KBePO$_{4}$ (space group Pna2$_{1}$), K interstitial
functional: r2SCAN with HSE06 band edges
remark: further charges may be stable
number of unpaired electrons in the +1 charge state: 0.00
number of unpaired electrons in the 0 charge state: 1

half-Heusler ScNiSb (space group F$\bar{4}$3m), Sb–Sc exchange defect, charge: 0
functional: DFT (r2SCAN)
total energy change on exchanging the positions of two nearby atoms: 6.48 eV

Ge3As2Se6 (space group R-3m), (01-18) surface, ending in half a plane of Ge over Se, Ge, Se and As, from the bulk band edges
functional: r2SCAN+rVV10
conduction band minimum below the vacuum level: 4.27 eV

WMoO$_{6}$ (space group Amm2)
functional: DFT (r2SCAN)
E$_{hull}$: 7 meV per atom
cohesive energy: 6.01 eV/atom
ρ: 5.53 g cm⁻³
formation energy per atom including spin-orbit coupling: -2.176 eV/atom